Calculated properties

Crystal	Space group	System	Theory	Result
Al2CuNi3Hf2	P3m1, #156	at 6 GPa	r2SCAN meta-GGA	cell parameter a 4.037 angstrom; c-axis lattice parameter 7.862 angstrom; ρ_calc 9.737 g/cm³; average nearest-neighbor distance ⟨dNN⟩ 2.463 angstrom; minimum first-shell distance around Al 2.389 angstrom; distance from Al to its farthest first-shell neighbor 2.457 angstrom
NiPtMoV	Pmmm, #47	-	WC	computed energy gap 0.00 eV